DFT results

rhombohedral ScTe₂Sb₃Se (space group R3m), -2% biaxial strain in the (10-10) plane by PET-OMat-S (machine-learned potential) -> cell volume per atom 28.9 Å³/atom
InGaP2 (space group Pmn21), -2.25% biaxial strain in the (001) plane by r²SCAN -> lowest Γ-point phonon frequency excluding acoustic modes (imaginary reported as negative) 61.99 cm-1, relative permittivity εr (electronic contribution, averaged over directions) 9.511, orientationally averaged refractive index in the long-wavelength limit 3.084
Hf₂ZrS₂Se₄, isolated sheet by HSE06@PBE -> electron affinity 4.67 eV
hexagonal MoRuSi (space group P6̄2m) by PET-OMat-S (machine-learned potential) -> cell volume per atom 14.1 Å³/atom
trigonal AuGaSeTe (space group P3m1), at 2 GPa by SCAN -> calculated bandgap 0.00 eV
orthorhombic TaRuIrCo (space group Pmmm), +2.4% uniaxial strain along [010] by PET-OMat-S (machine-learned potential) -> cell volume per atom 14.2 Å³/atom
hexagonal LaGaGe (space group P6̄m2) by MACE-MPA-0 (machine-learned potential) (remark: without LO-TO splitting) -> highest Γ-point phonon frequency 242 cm-1
trigonal Au₅CuSn₆ (space group P3̄m1), +1.6% biaxial strain in the (0001) plane by rSCAN -> electronic density of states near the Fermi level (within about 0.4 eV) 0.327 states/eV per atom